Calculations on hcp Ta in P63/mmc with r2SCAN yield a density of states within about 0.2 eV of the Fermi energy of 1.232 states/eV per atom and a ⟨v_F⟩ of 5.007 10⁵ m/s.
With PBE, we obtain for CdHgBe2S4 in P3m1 a Debye temperature derived from elastic moduli of 294.7 K.